First-principles data

gaseous InH3(NHMe2), name: (dimethylamine)trihydridoindium; ωB97M-V without VV10//ωB97X-D3(BJ); dipole moment 4.67 D
isolated neutral Si–Ru atom pair, lowest electronic state found, spin-unrestricted; scalar-relativistic r2SCAN; ⟨S²⟩ at 0.2 Å 2.05; ⟨S²⟩ at 0.25 Å 2.04; ⟨S²⟩ at 0.3 Å 2.03; ⟨S²⟩ at 0.35 Å 2.10; ⟨S²⟩ at 0.4 Å 0.00; ⟨S²⟩ at 0.45 Å 0.00
a 2-atom Mo cluster on α-cristobalite SiO2(101) with 4.9 single silanols per nm², lowest form found, unreacted with the surface; r2SCAN+rVV10 (remark: this method missed its lab check; rests on an intact structure that is metastable against reacting with the surface); binding energy per atom relative to isolated adatoms (positive = bound) 1.42 eV; detachment energy of one atom to an isolated adatom 2.84 eV; formation energy per atom relative to the bulk metal 4.19 eV; Eb/n relative to isolated gas-phase atoms (positive = bound) 1.80 eV
non-crystalline In-Ga oxide of metal composition In:Ga = 1:2, In atom (neighbours O at 2.12, 2.14, 2.18, 2.21, 2.26 and 2.57 Å; nearest metal Ga at 3.22 Å; 5.01 Å from the defect) at an O vacancy holding one H (charge 0; as H on metal; the missing O was bonded to 2 In and 1 Ga; nearest metals In at 1.8 Å, Ga at 1.9 Å, In at 2.4 Å, Ga at 3.2 Å and Ga at 3.3 Å); HSE06 on r2SCAN geometries (remark: not checked against measurements; a learned potential made the glass; it may ionize in a larger cell; this method's Ga and In couplings were 30 to 70% too small in two measured radicals; the isotropic part lacks core polarization; this form is never the stable one in HSE06); ¹¹⁵In isotropic hyperfine coupling constant 68.6 MHz; principal value of A(¹¹⁵In) with the smallest magnitude 68.1 MHz; intermediate-magnitude principal value of the ¹¹⁵In hyperfine tensor 68.2 MHz; strongest principal hyperfine coupling to the indium-115 nucleus 69.6 MHz